Simulation summary

- CsRb4CuSb2 (R-3m): HSE06 ΔH_mix relative to Cs5CuSb2 (R-3m) and Rb5CuSb2 (R-3m) -7.843 meV/atom